Calculated properties

ωB97M(2) with measured sublimation enthalpies and rev-vdW-DF2's formation energy of the solid run on reaction 10/3 Al(CH3CH(CH2)CH3)3(g) + RuCl4(g) → RuAl2(s) + 4/3 AlCl3(g) + 10 CH3C(CH2)CH3(g) + 5 H2(g) (remark: the same calculation in ωB97M-V missed its lab check) finished: reaction enthalpy at 298 K = -1.96 eV
ωB97M-V with measured sublimation enthalpies and rev-vdW-DF2's formation energy of the solid run on reaction 5 Ti(N(CH3)2)4(g) + 3 SiH3N(CH3)2(g) → Ti5Si3(s) + 23 CH3NCH2(g) + 16 H2(g) (remark: this method missed its lab check) finished: reaction enthalpy at 298 K = 24.29 eV
CCSD(T) with measured sublimation enthalpies run on reaction Rh(acac)(cod)(g) + 22 HCOOH(g) → Rh(s) + 35 CO(g) + 41/2 H2(g) + 11 H2O(g), acac: acetylacetonate, cod: 1,5-cyclooctadiene finished: reaction enthalpy at 298 K = 20.43 eV
ωB97M-V with measured sublimation enthalpies run on reaction W((CH3)3CN)2(N(CH3)2)2(g) + 6 H2O2(g) → W(s) + 12 CO(g) + 21 H2(g) + 2 N2(g) (remark: this method missed its lab check) finished: reaction enthalpy at 298 K = -2.78 eV